DFT results

Crystal; Symmetry; Theory; Formation enthalpy [eV/atom]
RbAgI2; Cmcm, No. 63; r²SCAN; -1.02
ThTi2N4; Pnma; r²SCAN; -1.83
EuMgPd2; Fm-3m, No. 225; GGA-PBE; -0.59
Nd4O4Se3; Amm2, No. 38; r²SCAN+rVV10; -3.06